Calculated properties

Q: What does TM give for Po3 Ra2 Sr1(10-10) surface in P-3m1 (4.4 Å thick film) (remark: doubtful: it includes the strain energy of another functional's geometry)?
A: The surface energy γ is 0.7 J/m².

Task: estimate the DFT (r2SCAN) result for Co2 Fe1 Rh1(100) surface in I-4m2 (5.4 Å thick film).
Answer: surface energy γ 2.3 J/m²

Q: What does MS-B86bl give for As1 Au3 Mg4(10-10) surface in R-3m (4.0 Å thick film) (remark: doubtful: it includes the strain energy of another functional's geometry)?
A: The surface energy γ is 0.8 J/m².

Q: What does MACE-MPA-0 (machine-learned potential) give for the (0001) surface of hexagonal Gd2O3 in P-3m1 (17.5 Å film)?
A: The surface energy γ is 0.8 J/m².